boron nitride, 2D sheet by LDA -> ionization energy 6.17 eV
HfZrO4 (Pmmn), (010) surface, 3.6 Å film by HSE06@PBE -> ionization energy 7.41 eV
InGa2As3 (Imm2), (010) surface, 12.5 Å film by WC -> ionization energy 4.87 eV
InN (F-43m), (110) surface, 3.6 Å film by GGA-PBE -> ionization energy 5.45 eV
InGaS2 (Pmn21), (100) surface, 7.5 Å film by WC -> ionization energy 5.89 eV
ordered InSe₀.₅S₀.₅ (R3m), 2D sheet, 1-layer by rVV10 (remark: doubtful) -> ionization energy 6.41 eV
CdH₂O₂ (P3̄m1), 2D sheet, 3-layer-thick film by LDA -> ionization energy 4.44 eV
ordered W₀.₅Mo₀.₅SSe (Cm), 2D sheet, 2-layer-thick film by HSE06@PBE (remark: doubtful) -> ionization energy 5.25 eV
wurtzite Si₀.₅Ge₀.₅, (112̄0) surface, 5.9-Å-thick slab passivated with hydrogen by GGA-PBEsol -> ionization energy 5.07 eV
TiSTe, neutral vacant Ti site in a sheet, +3% in-plane biaxial strain, 36-atom supercell by AM05 (remark: doubtful) -> ionization energy 5.35 eV
ordered Sn₀.₅Ge₀.₅S (Pmc2₁), 2D sheet, 1-layer by rev-vdW-DF2 (remark: doubtful) -> ionization energy 4.75 eV
ordered Hg₀.₅Zn₀.₅Se (R3m), (112̄0) surface, film thickness 8.5 Å by GGA-PBE -> ionization energy 5.60 eV
zinc silicon nitride (P3m1), (112̄0) surface, film thickness 7.6 Å by PW91 -> ionization energy 5.17 eV
ordered GaP₀.₂As₀.₈ (R3m), (112̄0) surface, film thickness 6.0 Å by LDA -> ionization energy 5.19 eV
CaCdS2O8 (Amm2), (010) surface, 10.4 Å film by HSE06@PBE -> ionization energy 8.91 eV
rock-salt CsF (Fm-3m), (110) surface, 10.5 Å film by HSE06@PBE -> ionization energy 6.81 eV